Computed values

At the r2SCAN+rVV10 level, triclinic C5H16CdCl2O9P2 [No. 2] shows a nearest-neighbour bond length d(H–O) of 0.97 Å, a nearest-neighbour bond length d(H–C) of 1.09 Å, a nearest-neighbour bond length d(C–O) of 1.45 Å, a nearest-neighbour bond length d(P–O) of 1.49 Å, a nearest-neighbour bond length d(C–Cl) of 1.79 Å and a nearest-neighbour bond length d(Cd–O) of 2.24 Å. At the r2SCAN level, tetragonal CdCs2O4Pb [No. 82] shows a nearest-neighbour bond length d(Pb–O) of 2.08 Å, a nearest-neighbour bond length d(Cd–O) of 2.18 Å and a nearest-neighbour bond length d(Cs–O) of 2.98 Å. At the r2SCAN level, orthorhombic InNiY [No. 62] shows a nearest-neighbour bond length d(Ni–In) of 2.65 Å and a nearest-neighbour bond length d(Y–Ni) of 2.86 Å. At the r2SCAN level, tetragonal BaGe2MgPd [No. 119] shows a Ge–Ge nearest-neighbor distance of 2.62 Å, a nearest-neighbour bond length d(Mg–Ge) of 2.68 Å, a nearest-neighbour bond length d(Pd–Ge) of 2.68 Å and a nearest-neighbour bond length d(Ba–Ge) of 3.44 Å. According to r2SCAN, hexagonal AlCNbZr [No. 187] has a nearest-neighbour bond length d(Nb–C) of 2.21 Å, a nearest-neighbour bond length d(Zr–C) of 2.27 Å, a nearest-neighbour bond length d(Nb–Al) of 2.88 Å and a nearest-neighbour bond length d(Zr–Al) of 3.02 Å. At the r2SCAN+U level, Mn2InO5 [Pbam] shows a nearest-neighbour bond length d(Mn–O) of 1.86 Å and a nearest-neighbour bond length d(In–O) of 2.14 Å. According to r2SCAN, tetragonal AmLaO6Ra2 [No. 87] has a nearest-neighbour bond length d(Am–O) of 2.14 Å, a nearest-neighbour bond length d(La–O) of 2.38 Å and a nearest-neighbour bond length d(Ra–O) of 2.90 Å. At the r2SCAN level, LaSc2Zn6 [P6/mmm] shows a Zn–Zn nearest-neighbor distance of 2.42 Å, a nearest-neighbour bond length d(Sc–Zn) of 3.02 Å and a nearest-neighbour bond length d(La–Zn) of 3.12 Å. According to r2SCAN, hexagonal As3Sn3Y10 [No. 189] has a nearest-neighbour bond length d(Y–As) of 2.94 Å, a nearest-neighbour bond length d(Y–Sn) of 3.00 Å and an Y–Y nearest-neighbor distance of 3.09 Å. According to r2SCAN, MnRh2Zn6 [C2/m] has a Zn–Zn nearest-neighbor distance of 2.58 Å, a nearest-neighbour bond length d(Rh–Zn) of 2.63 Å and a nearest-neighbour bond length d(Mn–Zn) of 2.65 Å. At the r2SCAN level, tetragonal BiCoPt5 [No. 123] shows a nearest-neighbour bond length d(Co–Pt) of 2.73 Å, a Pt–Pt nearest-neighbor distance of 2.73 Å and a nearest-neighbour bond length d(Pt–Bi) of 2.85 Å. According to r2SCAN, tetragonal As5Rh6Sr2 [No. 139] has a nearest-neighbour bond length d(Rh–As) of 2.42 Å and a nearest-neighbour bond length d(Sr–As) of 3.28 Å.